First-principles data

1. initially bare monoclinic HfO2(-111), after replacing 0.8 O per nm² by 2 Cl each, 1.31 nm² cell: RPBE//r2SCAN+rVV10 vacuum potential energy step change from the unmodified surface, relative to the deep-slab potential 0.35 eV
2. Si(110), with one H on each top Si atom, after replacing 0.8 H per nm² by Br, 1.25 nm² cell: rev-vdW-DF2//r2SCAN+rVV10 (remark: r2SCAN+rVV10 missed its lab check on level shifts) vacuum potential energy step change from the unmodified surface, relative to the deep-slab potential 0.17 eV